Calculated properties

HSE06 hybrid DFT predicts that Na₂BiInBr₆ (R3, rhombohedral) has a calculated minimum direct band gap of 3.02 eV, a calculated fundamental gap including spin–orbit effects of 1.88 eV and a calculated minimum direct band gap with spin-orbit coupling of 1.89 eV.
r2SCAN meta-GGA gives TaNbCAs (P-6m2) a NN Ta–C separation of 2.21 Å, a NN Nb–C separation of 2.24 Å, a NN Nb–As separation of 2.67 Å and a NN Ta–As separation of 2.67 Å.
r2SCAN+rVV10 gives In₂HfI₂Cl₄ (C2/m, monoclinic) an EFG V_zz (In) of 2.57 ×10²¹ V/m², an asymmetry parameter of the electric field gradient at In of 0.84, a modulus of the indium nuclear quadrupole coupling e²Qq/h of 48.0 MHz, a highest-frequency In NQR line of 7.52 MHz, an EFG V_zz (Hf) of 19.6 ×10²¹ V/m² and an asymmetry parameter of the electric field gradient at Hf of 0.03.
r2SCAN+rVV10 predicts that Rb₃Ce₂CdS₆ (C2/m, monoclinic) has a PDOS(E_F) of cerium 5d orbitals per eV per atom of Ce of 0.005, a PDOS(E_F) of cerium 4f orbitals per eV per atom of Ce of 5.34, a PDOS(E_F) of cadmium 4d orbitals per eV per atom of Cd of 0.00 and a PDOS(E_F) of sulfur 3p orbitals per eV per atom of S of 0.003.
HSE06 hybrid DFT predicts that Ho5Tc2O12 (C2/m) (remark: 4f levels left out) has a calculated bandgap energy of 1.21 eV.
r2SCAN shifted to the HSE06 gap + spin-orbit coupling gives K2LiBi (Cmcm) a static index of refraction (electronic only) of 2.82, a high-frequency dielectric constant of 7.96, a n at 589 nm of 3.35, a Δn (long-wavelength limit) of 0.112, a 589 nm birefringence of 0.723 and a direct absorption onset at α = 1 μm⁻¹ of 0.75 eV.
r2SCAN+rVV10 gives CaMgSnAs₂ (Cmc2₁, orthorhombic) a bulk modulus divided by modulus of rigidity of 1.78, a v_l of 4.24 km/s, a transverse sound velocity of 2.41 km/s, an average sound velocity of 2.67 km/s, a Debye temperature T_D of 269 K and a minimum lattice contribution to the thermal conductivity of 0.58 W/(m K).
HSE06 hybrid DFT predicts that CaMg₂S₃ (P3̄m1, trigonal) has a calculated bandgap energy of 3.87 eV.
r2SCAN+rVV10 predicts that MgCdSeS (P3m1, trigonal) has a bulk modulus divided by modulus of rigidity of 3.35, a v_l of 4.39 km/s, a transverse sound velocity of 2.03 km/s, an average sound velocity of 2.29 km/s, a Debye temperature T_D of 231 K and a minimum lattice contribution to the thermal conductivity of 0.54 W/(m K).
r2SCAN meta-GGA predicts that Ba₁₂SrAu₆ (Im3̄, cubic) has a calculated fundamental gap including spin–orbit effects of 0.00 eV.
r2SCAN meta-GGA gives Ta2Nb2Ru (I4/mmm) an imaginary dielectric function ε_2 (interband only) at 3 eV of 18 and an imaginary dielectric function ε_2 (interband only) at 5 eV of 17.
r2SCAN meta-GGA gives Ca₅ScAu₆ (Cmmm, orthorhombic) a λ at the reflectance dip of 520 nm and a reflectivity at the dip wavelength of 37 %.
r2SCAN meta-GGA predicts that MgIn₂Sn (P4/mmm, tetragonal) has an imaginary dielectric function ε_2 (interband only) at 0.5 eV of 97, an imaginary dielectric function ε_2 (interband only) at 0.75 eV of 68, an imaginary dielectric function ε_2 (interband only) at 1 eV of 85, an imaginary dielectric function ε_2 (interband only) at 1.25 eV of 43, an imaginary dielectric function ε_2 (interband only) at 1.5 eV of 28 and an imaginary dielectric function ε_2 (interband only) at 2 eV of 21.
r2SCAN meta-GGA predicts that NaLaCo₄P₄ (P4/mmm, tetragonal) has a PDOS(E_F) of lanthanum 5d orbitals per eV per atom of La of 0.64, a PDOS(E_F) of lanthanum 4f orbitals per eV per atom of La of 0.11, a PDOS(E_F) of cobalt 3d orbitals per eV per atom of Co of 0.70 and a PDOS(E_F) of phosphorus 3p orbitals per eV per atom of P of 0.28.
r2SCAN+U gives Ni₃Nb(PO₄)₄ (Pm, monoclinic) a number of electrons in occupied 2p states per O atom of 5.0 and a centroid of the occupied O 2p PDOS (E_F = 0) of -3.84 eV.
HSE06 hybrid DFT gives CsTlPbBr₆ (P312, trigonal) a calculated minimum direct band gap of 2.49 eV, a calculated fundamental gap including spin–orbit effects of 2.14 eV and a calculated minimum direct band gap with spin-orbit coupling of 2.41 eV.
r2SCAN meta-GGA predicts that Ni₂PdSi (Cmcm, orthorhombic) (remark: metallic, and in good metals electrons carry most of the heat) has a bulk modulus divided by modulus of rigidity of 2.97, a v_l of 5.79 km/s, a transverse sound velocity of 2.79 km/s, an average sound velocity of 3.14 km/s, a Debye temperature T_D of 407 K and a minimum lattice contribution to the thermal conductivity of 1.2 W/(m K).
r2SCAN+rVV10 predicts that TlCaPuBr6 (P-31c) has a μ_0M of 0.18 T.
r2SCAN meta-GGA gives Li₄Y₃ScS₈ (R3̄m, rhombohedral) a basal-plane hole effective mass of 2.1 m0 and a m*_h,∥c of 0.46 m0.
r2SCAN+rVV10 shifted to the HSE06 gap predicts that SrSnOTe (Pbcm) has a calculated blueshift of the absorption onset from the bandgap of 0.58 eV, a direct absorption onset at α = 10 μm⁻¹ of 2.84 eV, a direct contribution to the absorption coefficient at 589 nm of 0.41 per μm and an ideal solar conversion efficiency of a 0.5 micron thick PV cell without phonon-assisted absorption of 15.5 %.
r2SCAN+U gives Cu3RhF8 (P1) a NN Cu–F separation of 1.90 Å and a NN Rh–F separation of 1.96 Å.
r2SCAN+rVV10 gives Au₃Bi₂Sb₂ (C2/m, monoclinic) an imaginary dielectric function ε_2 (interband only) at 0.5 eV of 102, an imaginary dielectric function ε_2 (interband only) at 0.75 eV of 71, an imaginary dielectric function ε_2 (interband only) at 1 eV of 45, an imaginary dielectric function ε_2 (interband only) at 1.25 eV of 35, an imaginary dielectric function ε_2 (interband only) at 1.5 eV of 29 and an imaginary dielectric function ε_2 (interband only) at 2 eV of 20.
r2SCAN meta-GGA predicts that YNi₂Sn (P6₃/mmc, hexagonal) has a plasma frequency ω_p of 4.54 eV, a √⟨v_F²⟩ of 5.04 ×10⁵ m/s, an interconnect figure of merit ρλ of 12.6 ×10⁻¹⁶ Ω m², a ħω_p,min of 3.21 eV, a largest principal plasma frequency of 5.07 eV and a ρ_0λ along the best axis of 10.4 ×10⁻¹⁶ Ω m².
r2SCAN meta-GGA predicts that NaPa₂UO₈ (F222, orthorhombic) has a distance to the convex hull of 9 meV/atom, a cohesive energy (E_coh) of 7.09 eV atom⁻¹, a density ρ of 9.20 g/cc and a DFT+SOC formation energy of -3.611 eV atom⁻¹.
HSE06 hybrid DFT predicts that Ba3La3YTe8 (R-3m) has a calculated bandgap energy of 0.00 eV.
r2SCAN meta-GGA predicts that Ba₄SrMg₅ (P4/mmm, tetragonal) has an elastic tensor component C11 of 24.1 GPa, an elastic tensor component C12 of 13.8 GPa, an elastic tensor component C13 of 13.8 GPa, an elastic tensor component C33 of 24.8 GPa, an elastic tensor component C44 of 18.0 GPa and an elastic tensor component C66 of 18.5 GPa.
r2SCAN meta-GGA gives MgPd₆Au₅ (Cmmm, orthorhombic) a 400–700 nm absorption cross section per volume of a sphere in water in the small-particle limit of 21 μm²/μm³ and a 700–1350 nm absorption cross section per volume of a sphere in water in the small-particle limit of 4.7 μm²/μm³.
r2SCAN meta-GGA gives IrPtAl₂ (P4/mmm, tetragonal) a DOS at the Fermi level of 0.29 per eV per atom.
r2SCAN meta-GGA predicts that Ba₂RhO₄ (I4/mmm, tetragonal) has a plasma frequency ω_p of 2.60 eV, a √⟨v_F²⟩ of 3.14 ×10⁵ m/s, an interconnect figure of merit ρλ of 25.6 ×10⁻¹⁶ Ω m², a ħω_p,min of 0.27 eV, a largest principal plasma frequency of 3.18 eV and a ρ_0λ along the best axis of 17.2 ×10⁻¹⁶ Ω m².
r2SCAN meta-GGA predicts that Ta₆AlGe (Pm3̄, cubic) has a plasma frequency ω_p of 4.20 eV, a √⟨v_F²⟩ of 2.95 ×10⁵ m/s and an interconnect figure of merit ρλ of 8.82 ×10⁻¹⁶ Ω m².
r2SCAN meta-GGA gives Sr2Ir3PdAs4 (P-4m2) a resistivity–mean free path product along the worst axis of 59.6 ×10⁻¹⁶ Ω m².
r2SCAN meta-GGA gives Sc4C5 (Pbam) a colour parameter L* of 64, a CIE 1976 a* coordinate of 1, a b* of -2 and a CIELAB chroma C* of 2.